DFT results

With CHGNet 0.3.0 (machine-learned potential), we obtain for Pb3ZrSr4O12 [P-1] (+1.6% equibiaxial strain in (010)) a strain-induced change in total energy of 3.281 meV/atom and a mean in-plane stress σ_∥ (positive = tensile) of 2.159 GPa.
With HISS, we obtain for Al3Ni4Nb2Ge3 [I4/mmm] (under an applied pressure of 5 GPa) an atomic volume of 12.8 Å3/atom.